{"compound": "theta-Al2O3", "space_group": "C2/m", "system": "N migration by the vacancy mechanism, path: the lowest for long-range travel along one line, on O's site, paired with a vacancy of O, charge -1", "method": "DD-r²SCAN", "remark": "a rival form or path lies close; not checked against measurements", "minimum eigenvalue of ΔP_ij = P_ij(saddle) − ⟨P_ij(ground state)⟩, averaged over orientations, P being the elastic dipole tensor (positive for expansion) [eV]": -3.2, "ΔP_2 (ΔP_1 ≤ ΔP_2 ≤ ΔP_3), principal values of the saddle-point elastic dipole minus the orientation-averaged ground-state dipole, positive = expansive [eV]": 0.8, "maximum eigenvalue of the elastic dipole difference P_saddle − ⟨P_gs⟩, with ⟨ ⟩ the average over orientations (positive = expansive) [eV]": 12.1}
{"compound": "Au", "space_group": "No. 225", "system": "vacancy-assisted diffusion of substitutional tin on gold sites, path: the lowest for long-range travel", "method": "RPBE", "remark": "a rival form or path lies close; the same calculation in PBEsol missed its lab check", "minimum eigenvalue of ΔP_ij = P_ij(saddle) − ⟨P_ij(ground state)⟩, averaged over orientations, P being the elastic dipole tensor (positive for expansion) [eV]": 1.0, "ΔP_2 (ΔP_1 ≤ ΔP_2 ≤ ΔP_3), principal values of the saddle-point elastic dipole minus the orientation-averaged ground-state dipole, positive = expansive [eV]": 1.8, "maximum eigenvalue of the elastic dipole difference P_saddle − ⟨P_gs⟩, with ⟨ ⟩ the average over orientations (positive = expansive) [eV]": 4.7}
{"compound": "BN", "space_group": "No. 216", "system": "Heᵢ diffusion, path: the lowest for long-range travel, charge 0", "method": "DFT-r2SCAN", "remark": "not checked against measurements", "minimum eigenvalue of ΔP_ij = P_ij(saddle) − ⟨P_ij(ground state)⟩, averaged over orientations, P being the elastic dipole tensor (positive for expansion) [eV]": -10.4, "ΔP_2 (ΔP_1 ≤ ΔP_2 ≤ ΔP_3), principal values of the saddle-point elastic dipole minus the orientation-averaged ground-state dipole, positive = expansive [eV]": 10.9, "maximum eigenvalue of the elastic dipole difference P_saddle − ⟨P_gs⟩, with ⟨ ⟩ the average over orientations (positive = expansive) [eV]": 10.9}
{"compound": "rutile SnO₂", "space_group": "No. 136", "system": "Heᵢ diffusion, path: the lowest for long-range travel along one line, charge 0", "method": "DFT-HSE06", "remark": "not checked against measurements", "minimum eigenvalue of ΔP_ij = P_ij(saddle) − ⟨P_ij(ground state)⟩, averaged over orientations, P being the elastic dipole tensor (positive for expansion) [eV]": 0.3, "ΔP_2 (ΔP_1 ≤ ΔP_2 ≤ ΔP_3), principal values of the saddle-point elastic dipole minus the orientation-averaged ground-state dipole, positive = expansive [eV]": 0.8, "maximum eigenvalue of the elastic dipole difference P_saddle − ⟨P_gs⟩, with ⟨ ⟩ the average over orientations (positive = expansive) [eV]": 0.8}
{"compound": "MgO", "space_group": "No. 225", "system": "Pdᵢ diffusion, path: the lowest for long-range travel, charge +2", "method": "DFT-r2SCAN", "remark": "a doubtful electronic state; not checked against measurements", "minimum eigenvalue of ΔP_ij = P_ij(saddle) − ⟨P_ij(ground state)⟩, averaged over orientations, P being the elastic dipole tensor (positive for expansion) [eV]": -5.1, "ΔP_2 (ΔP_1 ≤ ΔP_2 ≤ ΔP_3), principal values of the saddle-point elastic dipole minus the orientation-averaged ground-state dipole, positive = expansive [eV]": -0.8, "maximum eigenvalue of the elastic dipole difference P_saddle − ⟨P_gs⟩, with ⟨ ⟩ the average over orientations (positive = expansive) [eV]": 1.5}
{"compound": "zincblende GaP", "system": "vacancy-assisted diffusion of substitutional arsenic on phosphorus sites, path: the lowest for long-range travel, charge +1", "method": "DFT-PBEsol", "remark": "not checked against measurements", "minimum eigenvalue of ΔP_ij = P_ij(saddle) − ⟨P_ij(ground state)⟩, averaged over orientations, P being the elastic dipole tensor (positive for expansion) [eV]": -6.6, "ΔP_2 (ΔP_1 ≤ ΔP_2 ≤ ΔP_3), principal values of the saddle-point elastic dipole minus the orientation-averaged ground-state dipole, positive = expansive [eV]": -1.1, "maximum eigenvalue of the elastic dipole difference P_saddle − ⟨P_gs⟩, with ⟨ ⟩ the average over orientations (positive = expansive) [eV]": 15.0}
{"compound": "alpha-quartz GeO2", "space_group": "P3121", "system": "Fe migration by the interstitial mechanism, path: the lowest for long-range travel along one line, charge +3", "method": "DFT-r2SCAN", "remark": "the supercell may bias an open shell's anisotropy; not checked against measurements", "minimum eigenvalue of ΔP_ij = P_ij(saddle) − ⟨P_ij(ground state)⟩, averaged over orientations, P being the elastic dipole tensor (positive for expansion) [eV]": -3.5, "ΔP_2 (ΔP_1 ≤ ΔP_2 ≤ ΔP_3), principal values of the saddle-point elastic dipole minus the orientation-averaged ground-state dipole, positive = expansive [eV]": -1.2, "maximum eigenvalue of the elastic dipole difference P_saddle − ⟨P_gs⟩, with ⟨ ⟩ the average over orientations (positive = expansive) [eV]": 5.4}
{"compound": "zincblende GaAs", "space_group": "No. 216", "system": "vacancy-assisted diffusion of substitutional tellurium on arsenic sites, path: the lowest for long-range travel, charge -2", "method": "DFT-HSE06", "remark": "a rival form or path lies close; the same calculation in r2SCAN missed its lab check", "minimum eigenvalue of ΔP_ij = P_ij(saddle) − ⟨P_ij(ground state)⟩, averaged over orientations, P being the elastic dipole tensor (positive for expansion) [eV]": -20.0, "ΔP_2 (ΔP_1 ≤ ΔP_2 ≤ ΔP_3), principal values of the saddle-point elastic dipole minus the orientation-averaged ground-state dipole, positive = expansive [eV]": 0.2, "maximum eigenvalue of the elastic dipole difference P_saddle − ⟨P_gs⟩, with ⟨ ⟩ the average over orientations (positive = expansive) [eV]": 6.4}
{"compound": "cubic Y₂O₃", "space_group": "No. 206", "system": "Inᵢ diffusion, path: the lowest for long-range travel, charge +1", "method": "DFT-PBEsol", "remark": "not checked against measurements", "minimum eigenvalue of ΔP_ij = P_ij(saddle) − ⟨P_ij(ground state)⟩, averaged over orientations, P being the elastic dipole tensor (positive for expansion) [eV]": 0.0, "ΔP_2 (ΔP_1 ≤ ΔP_2 ≤ ΔP_3), principal values of the saddle-point elastic dipole minus the orientation-averaged ground-state dipole, positive = expansive [eV]": 4.9, "maximum eigenvalue of the elastic dipole difference P_saddle − ⟨P_gs⟩, with ⟨ ⟩ the average over orientations (positive = expansive) [eV]": 7.2}
{"compound": "cubic InP", "space_group": "No. 216", "system": "vacancy-assisted diffusion of substitutional hafnium on indium sites, path: the lowest for long-range travel, charge -2", "method": "DFT-r2SCAN", "remark": "this method missed its lab check", "minimum eigenvalue of ΔP_ij = P_ij(saddle) − ⟨P_ij(ground state)⟩, averaged over orientations, P being the elastic dipole tensor (positive for expansion) [eV]": -3.0, "ΔP_2 (ΔP_1 ≤ ΔP_2 ≤ ΔP_3), principal values of the saddle-point elastic dipole minus the orientation-averaged ground-state dipole, positive = expansive [eV]": 0.6, "maximum eigenvalue of the elastic dipole difference P_saddle − ⟨P_gs⟩, with ⟨ ⟩ the average over orientations (positive = expansive) [eV]": 4.3}
{"compound": "C-type Sc₂O₃", "system": "vacancy-assisted diffusion of substitutional gallium on scandium sites, path: the lowest for long-range travel, charge -3", "method": "DFT-HSE06", "remark": "a rival form or path lies close; not checked against measurements", "minimum eigenvalue of ΔP_ij = P_ij(saddle) − ⟨P_ij(ground state)⟩, averaged over orientations, P being the elastic dipole tensor (positive for expansion) [eV]": -9.7, "ΔP_2 (ΔP_1 ≤ ΔP_2 ≤ ΔP_3), principal values of the saddle-point elastic dipole minus the orientation-averaged ground-state dipole, positive = expansive [eV]": -2.3, "maximum eigenvalue of the elastic dipole difference P_saddle − ⟨P_gs⟩, with ⟨ ⟩ the average over orientations (positive = expansive) [eV]": 4.5}